BiWSbO6 [C2, monoclinic]; r²SCAN; ΔEf -1.82 eV atom⁻¹
Hf2SeS3 [P-3m1]; r2SCAN+rVV10; ΔEf -1.75 eV atom⁻¹
Cd4(SH)S3Br [P21/m, monoclinic]; r2SCAN+rVV10; ΔEf -0.72 eV atom⁻¹
CsAg2AsSe3S [Ama2]; r²SCAN; ΔEf -0.39 eV atom⁻¹
RbCrTiO4 [P21/m, monoclinic]; r²SCAN; ΔEf -2.73 eV atom⁻¹
Ni2GaSi3 [P42/mcm, tetragonal]; r²SCAN; ΔEf -0.38 eV atom⁻¹
Zr2TiC3 [P-3m1, trigonal]; r²SCAN; ΔEf -0.94 eV atom⁻¹
InGa3(BO3)4 [C2/c, monoclinic]; r2SCAN+rVV10; ΔEf -2.36 eV atom⁻¹
BiSb4(N2)(N3)11 [P1, triclinic]; r2SCAN+rVV10; ΔEf 0.58 eV atom⁻¹
CaMg3Te4 [P-3m1, trigonal]; r2SCAN+rVV10; ΔEf -1.13 eV atom⁻¹
In4W6N9 [P-6m2]; r2SCAN+rVV10; ΔEf -0.48 eV atom⁻¹
Ga2AlN3 [P-4m2, tetragonal]; r²SCAN; ΔEf -0.95 eV atom⁻¹